When intermetallic YHfRu2 in P4/mmm is calculated with DFT-r2SCAN, the formation energy per atom is -0.60 eV per atom.